We ran r2SCAN with semicore states on an O atom (bonded to 2 In, 1 Ga and 1 Zn at 1.84 to 2.40 Å) in a-InGaZnO4 (low density, 5.24 g/cc) (defect-free quenched configuration #2) (remark: such values missed their lab check; a learned potential made the glass) and found that its ¹⁷O quadrupolar coupling constant C_Q is -3.25 MHz.